First-principles data

Crystal, Symmetry, System, Method, Result
orthorhombic Ta3MoSi2, "Fmm2, No. 42", -, DFT-LDA, density of states within about 0.2 eV of the Fermi level 0.801 states/eV per atom
LaCd2, P6/mmm, -, GGA-PBEsol, "density of states within about 0.2 eV of the Fermi level 0.670 states/eV per atom; mean Fermi velocity 5.080 10⁵ m/s; Drude plasma energy (mean over directions) 4.543 eV; Drude plasma energy (in the basal plane) 3.640 eV; Drude plasma energy (along c) 5.952 eV; resistivity times mean free path, ρλ (mean over directions) 12.95 10⁻¹⁶ Ω m²"
tetragonal HfPdCuSi2, "I-4m2, No. 119", -, r²SCAN, density of states within about 0.2 eV of the Fermi level 0.252 states/eV per atom
monoclinic La2AgAuIn2Ga4, "C2, No. 5", -, LDA+SOC, density of states within about 0.2 eV of the Fermi level 0.321 states/eV per atom
tetragonal BaAl2AgGe, "I4mm, No. 107", -, BEEF-vdW, density of states within about 0.2 eV of the Fermi level 0.266 states/eV per atom
B19 TiPt, -, sheared by +3.38% between the [100] and [010] axes, r2SCAN+rVV10, density of states within about 0.2 eV of the Fermi level 0.857 states/eV per atom; mean Fermi velocity 3.701 10⁵ m/s; energy relative to the unstrained cell 4.023 meV/atom; shear stress 2.469 GPa
orthorhombic HfInSn, "Cmcm, No. 63", -, DFT-LDA, density of states within about 0.2 eV of the Fermi level 0.497 states/eV per atom
rhombohedral Ti2CrN, "R-3m, No. 166", -, r2SCAN-L, density of states within about 0.2 eV of the Fermi level 0.782 states/eV per atom; mean Fermi velocity 2.611 10⁵ m/s; spin polarisation near the Fermi level -22.43 %; largest spin moment on one atom 2.238 μB
rhombohedral Y2CrN, "R-3m, No. 166", +1.5% isotropic strain within the (0001) plane, MS-B86bl, "density of states within about 0.2 eV of the Fermi level 0.544 states/eV per atom; mean Fermi velocity 2.942 10⁵ m/s; spin polarisation near the Fermi level 8.47 %; largest spin moment on one atom 3.942 μB; energy relative to the unstrained cell 4.960 meV/atom; mean in-plane stress, positive in tension 2.548 GPa"
tetragonal Cu2STe, "P-4m2, No. 115", +1.6% isotropic strain within the (100) plane, SCAN, density of states within about 0.2 eV of the Fermi level 0.616 states/eV per atom; mean Fermi velocity 4.707 10⁵ m/s
tetragonal PdGeSi, "I4mm, No. 107", -, HSE, density of states within about 0.2 eV of the Fermi level 0.401 states/eV per atom; mean Fermi velocity 9.233 10⁵ m/s
orthorhombic W5Ru3, "Cmmm, No. 65", -, GGA-PBEsol, density of states within about 0.2 eV of the Fermi level 0.590 states/eV per atom; shear modulus (Hill average) 125.7 GPa; Young's modulus (Hill average) 333.4 GPa; Poisson's ratio (Hill average) 0.326; longitudinal speed of sound in a polycrystal 5.355 km/s; transverse speed of sound in a polycrystal 2.720 km/s
trigonal Zr4Si2CN, "P-3m1, No. 164", -2.25% isotropic strain within the (0001) plane, optB86b-vdW, "density of states within about 0.2 eV of the Fermi level 0.345 states/eV per atom; energy relative to the unstrained cell 13.45 meV/atom; mean in-plane stress, positive in tension -6.175 GPa"
trigonal TaWMo2N4, "P-3m1, No. 164", external pressure of 12 GPa, HSE, density of states within about 0.2 eV of the Fermi level 0.262 states/eV per atom
tetragonal CuPt, "P4/mmm, No. 123", -, r2SCAN+SOC, density of states within about 0.2 eV of the Fermi level 0.908 states/eV per atom
HfV2C2, R-3m, -, GGA-PBEsol, density of states within about 0.2 eV of the Fermi level 0.428 states/eV per atom
anti-NiAs-type niobium nitride, -, +0.75% axial strain in the [1-100] direction, WC+SOC, density of states within about 0.2 eV of the Fermi level 0.212 states/eV per atom; mean Fermi velocity 4.455 10⁵ m/s
cubic Rh3Ir, "Pm-3m, No. 221", +1.5% axial strain in the [001] direction, GGA-PBEsol, "density of states within about 0.2 eV of the Fermi level 1.248 states/eV per atom; mean Fermi velocity 5.135 10⁵ m/s; energy relative to the unstrained cell 3.636 meV/atom; uniaxial stress, positive in tension 5.653 GPa"
tetragonal HfZr3Pd2, "P4mm, No. 99", -, vdW-DF-cx, density of states within about 0.2 eV of the Fermi level 0.672 states/eV per atom
La3Sb2Te, P-3m1, -, r²SCAN, density of states within about 0.2 eV of the Fermi level 0.368 states/eV per atom; shear modulus (Hill average) 31.47 GPa; Young's modulus (Hill average) 79.43 GPa; elastic constant C11 96.26 GPa; elastic constant C12 29.52 GPa; elastic constant C13 42.16 GPa
rhombohedral CuGePTe, "R3m, No. 160", -, v2-sregTM, density of states within about 0.2 eV of the Fermi level 0.313 states/eV per atom; mean Fermi velocity 4.202 10⁵ m/s
CaLaAg2As2, P-3m1, -, r²SCAN, "density of states within about 0.2 eV of the Fermi level 0.349 states/eV per atom; Drude plasma energy (mean over directions) 2.857 eV; Drude plasma energy (in the basal plane) 3.271 eV; Drude plasma energy (along c) 1.756 eV; resistivity times mean free path, ρλ (mean over directions) 28.03 10⁻¹⁶ Ω m²; resistivity times mean free path, ρλ (in the basal plane) 21.90 10⁻¹⁶ Ω m²"
orthorhombic HfTaTi2N4, "Cmmm, No. 65", -, DFT-LDA, density of states within about 0.2 eV of the Fermi level 0.405 states/eV per atom
Sc3CoAl3Ge2, P-62m, -, GAM, density of states within about 0.2 eV of the Fermi level 0.417 states/eV per atom
hexagonal WRuSi2, "P-6m2, No. 187", -, r²SCAN, "density of states within about 0.2 eV of the Fermi level 0.420 states/eV per atom; mean Fermi velocity 4.290 10⁵ m/s; Drude plasma energy (mean over directions) 4.336 eV; Drude plasma energy (in the basal plane) 4.939 eV; Drude plasma energy (along c) 2.761 eV; resistivity times mean free path, ρλ (mean over directions) 14.10 10⁻¹⁶ Ω m²"
cubic TiV4W, "F-43m, No. 216", -1% isotropic strain within the (001) plane, TM, "density of states within about 0.2 eV of the Fermi level 1.565 states/eV per atom; energy relative to the unstrained cell 2.449 meV/atom; mean in-plane stress, positive in tension -2.673 GPa"
hexagonal WMoTiC3, "P-6, No. 174", -, vdW-DF3-opt2, density of states within about 0.2 eV of the Fermi level 0.722 states/eV per atom
trigonal TaNb3V2C3, "P3m1, No. 156", -, GGA-PBEsol, density of states within about 0.2 eV of the Fermi level 0.521 states/eV per atom
orthorhombic tin telluride, "Pnma, No. 62", external pressure of 3 GPa, rVV10, density of states within about 0.2 eV of the Fermi level 0.041 states/eV per atom
cubic TiCr2Mn, "F-43m, No. 216", -, PBEsol+SOC, density of states within about 0.2 eV of the Fermi level 0.681 states/eV per atom
trigonal MgLuPt2Al2, "P-3m1, No. 164", cell parameters taken from MgLaPt2Al2, mBEEF, density of states within about 0.2 eV of the Fermi level 0.480 states/eV per atom
rhombohedral In2CoNiSb2, "R3m, No. 160", -, r²SCAN, density of states within about 0.2 eV of the Fermi level 0.301 states/eV per atom